{"compound": "Cu1 Ni1 Sb2", "space_group": "P-3m1, No. 164", "method": "r2SCAN", "density of states within about 0.2 eV of the Fermi level [states/eV per atom]": 0.357, "mean Fermi velocity [10⁵ m/s]": 7.716}
{"compound": "Cr1 Si1", "space_group": "P4/nmm, No. 129", "method": "LDA", "density of states within about 0.2 eV of the Fermi level [states/eV per atom]": 0.431, "mean Fermi velocity [10⁵ m/s]": 3.148}